Ti$_{2}$CO in I4$_{1}$/amd was studied in PBEsol, where its atomic volume equals 9.7 Å3/atom. A neutral Sr$_{\mathrm{Ca}}$ center in SrCaNI in R3m (28-atom cell, from the pure elements) was studied in SOGGA (remark: doubtful: it includes the strain energy of another functional's geometry), where its defect formation enthalpy ΔH$_{f}$ equals 0.09 eV. Within PBEsol, a Sb$_{\mathrm{S}}$ center (site 3 of 3) in Cu$_{2}$HgSiS$_{4}$ in Pmn2$_{1}$ (1 in 16) is found to have a total spin moment per cell of 0.926 Bohr magnetons and a largest on-site spin moment of 0.147 Bohr magnetons. Zr$_{6}$IrTe$_{2}$ in P31m was studied in HSE12s, where its DOS near E$_{F}$ (about ±0.4 eV) equals 0.520 states/eV per atom.